low-density amorphous InGaZnO4 (5.53 g/cm³), O atom (bonded to 3 In and 1 Zn; 3.20 Å from the defect) at an O vacancy holding two H (charge 0; as two H on metals; the missing O was bonded to 1 In, 1 Ga and 1 Zn; nearest metals Zn at 2.6 Å, In at 2.6 Å, Ga at 2.7 Å, Zn at 2.9 Å and Zn at 3.2 Å) by HSE06 on r2SCAN geometries (remark: such values missed their lab check; a learned potential made the glass) => quadrupole coupling C_Q of ¹⁷O -2.17 MHz